rhombohedral HfMoC2 (space group R3m), S_i by r²SCAN (remark: with one C atom pushed out of its site) → excess volume of the cell with one added S atom over the pristine cell 17.2 Å3
tetragonal Sc2CuGa8 (space group P4/mmm), S_i by r²SCAN (remark: with one Ga atom pushed out of its site) → excess volume of the cell with one added S atom over the pristine cell 26.4 Å3
Cr5N6 (space group P63/mcm), interstitial S by r²SCAN → excess volume of the cell with one added S atom over the pristine cell 18.2 Å3, Δμ_tot of the cell upon incorporation of a single S atom 2 μ_B
cubic Sc3ZrN3 (space group I-43m), S_i by r²SCAN (remark: with one N atom pushed out of its site) → excess volume of the cell with one added S atom over the pristine cell 11.3 Å3
NdPdP (space group P63/mmc), interstitial S by r²SCAN (remark: 4f moments left out) → excess volume of the cell with one added S atom over the pristine cell 18.7 Å3, Δμ_tot of the cell upon incorporation of a single S atom 0.00 μ_B
monoclinic Ca4Ni3(CN)2C (space group C2/m), S_i by r²SCAN → excess volume of the cell with one added S atom over the pristine cell 101.7 Å3, Δμ_tot of the cell upon incorporation of a single S atom 3.29 μ_B
Ir3Si2 (space group P-3m1), interstitial S by r²SCAN (remark: with one Si atom pushed out of its site) → excess volume of the cell with one added S atom over the pristine cell 10.0 Å3
tetragonal Hf4N5 (space group I4/m), S_i by r²SCAN → excess volume of the cell with one added S atom over the pristine cell 11.9 Å3, Δμ_tot of the cell upon incorporation of a single S atom 0.00 μ_B
orthorhombic Pt2Ge3 (space group Pnma), S_i by r²SCAN → excess volume of the cell with one added S atom over the pristine cell 20.6 Å3, Δμ_tot of the cell upon incorporation of a single S atom 0.00 μ_B
monoclinic magnesium sesquicarbide (space group C2/m), S_i by r²SCAN → excess volume of the cell with one added S atom over the pristine cell 31.5 Å3, Δμ_tot of the cell upon incorporation of a single S atom 0.00 μ_B
tetragonal GeAsTe2 (space group P4/mmm), S_i by r2SCAN+rVV10 → excess volume of the cell with one added S atom over the pristine cell 110.4 Å3, Δμ_tot of the cell upon incorporation of a single S atom 0.00 μ_B
monoclinic HfZr5N5 (space group C2/m), S_i by r²SCAN (remark: with one N atom pushed out of its site) → excess volume of the cell with one added S atom over the pristine cell 11.9 Å3
C49 titanium disilicide (space group Cmcm), S_i by r²SCAN → excess volume of the cell with one added S atom over the pristine cell 26.5 Å3, Δμ_tot of the cell upon incorporation of a single S atom 0.00 μ_B
Ti3Ni7 (space group C2/m), interstitial S by r²SCAN → excess volume of the cell with one added S atom over the pristine cell 16.0 Å3, Δμ_tot of the cell upon incorporation of a single S atom 0.00 μ_B
orthorhombic Hf3GaC (space group Cmcm), S_i by r²SCAN (remark: with one C atom pushed out of its site) → excess volume of the cell with one added S atom over the pristine cell 15.4 Å3
CaAu3Ga3 (space group P21/m), interstitial S by r²SCAN (remark: with one Au atom pushed out of its site) → excess volume of the cell with one added S atom over the pristine cell 29.8 Å3